{"compound": "HfH2S2", "space_group": "#12", "method": "DFT (LDA)", "atomic volume [Å^3/atom]": 17}
{"compound": "BiTe2Br4", "space_group": "#2", "method": "rVV10", "atomic volume [Å^3/atom]": 36}
{"compound": "BaYB12 (barium yttrium boride)", "space_group": "#123", "method": "DFT-PBEsol", "near-Fermi-level density of states (DOS, window half-width ≈ 0.4 eV) [states/eV per atom]": 0.069}
{"compound": "MnPt7Ge2 (manganese platinum germanide)", "space_group": "#139", "system": "(100) facet, 3.9-Å-thick slab", "method": "DFT-r2SCAN", "magnetic moment per atom [μB/atom]": 0.5}
{"compound": "Sc-Hf-Ga compound ScHfGa6", "space_group": "#123", "system": "neutral vacant gallium site (next to 8 Ga and 4 Hf), 32-atom supercell, referenced to the pure elements", "method": "r2SCAN+SOC", "remark": "doubtful: it includes the strain energy of another functional's geometry", "formation energy [eV]": 0.4}
{"compound": "Pt-Pd-Cu compound PtPd4Cu4", "space_group": "#139", "system": "(100) facet, 8.0-Å-thick slab", "method": "optPBE-vdW", "remark": "doubtful: it includes the strain energy of another functional's geometry", "specific surface energy [J/m2]": 1.6}
{"compound": "Cd3O2S (010)", "space_group": "#9", "system": "11.3-Å-thick slab", "method": "DFT-PBEsol", "specific surface energy [J/m2]": 0.6}
{"compound": "YLaO2Te (100)", "space_group": "#107", "system": "4.0-Å-thick slab", "method": "DFT-HSE06", "E_vac − E_CBM [eV]": 1.6}